{"compound": "InGaZnO4 (R3m) doped with niobium to 7.7×10²⁰ atoms/cm³ (6.25% of the indium sites)", "system": "Ga and Zn on distinct layers, neutral supercell dopants, host r2SCAN lattice constants, 3m site symmetry, SOC neglected", "method": "LAK on r²SCAN geometries", "remark": "the same calculation in HSE06 missed its lab check; another form is close in energy, and other methods may prefer it", "optical effective mass along c (undoped host with as many electrons in rigid bands) [m_e]": 0.400, "optical effective mass perpendicular to c (undoped host with as many electrons in rigid bands) [m_e]": 0.391}